Calculated properties

HISS gives InGaSe2 [Pmm2] a computed band-gap energy of 1.82 eV. HISS gives the (001) surface of Bi2O2S [Pnnm] (7.6 Å film) a computed band-gap energy of 2.76 eV. DFT-PBEsol gives the TaRuRhGe(100) surface [I-4m2] (slab thickness = 8.0 Å) a computed band-gap energy of 0.00 eV. rVV10 gives a neutral H interstitial defect in ordered MoS$_{1.5}$Te$_{0.5}$ [P2/m] (24 atoms/cell) a computed widest band gap in the vicinity of the Fermi level of 0.289 eV and a computed E$_{gap}$ (HOMO-LUMO) of 0.000 eV.